At the LDA level, TiV (space group Cmmm) (remark: doubtful: it includes the strain energy of another functional's geometry) shows a formation energy of 0.14 eV/atom.

According to r2SCAN0, Na2TiO3 (space group C2/c) (+0.5% [001] uniaxial strain) has a calculated band gap of 6.11 eV.

According to LAK, W2MoO9 (space group Cmmm) (remark: doubtful: it includes the strain energy of another functional's geometry) has a formation energy of -2.25 eV/atom.

According to r²SCAN, Heusler MgNi2Sn has a density of states within about 0.2 eV of the Fermi level of 0.483 states/eV per atom, a mean Fermi velocity of 6.684 10⁵ m/s, a shear modulus (Hill average) of 54.76 GPa, a Young's modulus (Hill average) of 144.0 GPa, an elastic constant C11 of 165.5 GPa and an elastic constant C12 of 112.0 GPa.